Ca2Ge4Pd3Rh [P-4m2], Rh_i^0 defect, 40-atom cell, chemical potentials of the pure elements by r2SCAN → formation energy E_f 1.18 eV
Cr2FePt9 [P4/mmm], Pt_Fe^0 defect, 48-atom cell, chemical potentials of the pure elements by r2SCAN → formation energy E_f 1.36 eV